Simulation summary

formula & system & method & TS bond length of the new Al-O bond [angstrom] & TS bond length of the new C-O bond [angstrom] & TS bond length of the scissile Al-C bond [angstrom] & TS bond length of the scissile O-N bond [angstrom] & lower limit of the transition-state imaginary vibrational frequency [cm-1] \\
\hline
hydroxylated α-Al2O3(0001) surface with 15.3 nm⁻² of bridging OH & reaction O-AlMe(OiPr)* + N2O → O-Al(OMe)(OiPr)* + N2 (oxidant's insertion; following O-H* + AlMe2(OiPr) → O-AlMe(OiPr)* + CH4; the grafted Al is bonded to one O and one OH of the surface), 1.37 nm² cell & r2SCAN+rVV10 & 1.89 & 2.25 & 2.17 & 1.46 & 688 \\